{"compound": "ZnIr4Fe", "space_group": "P4/mmm, no. 123", "method": "MACE-MPA-0 (machine-learned potential)", "remark": "not the ground state", "V/N [Å³ per atom]": 14}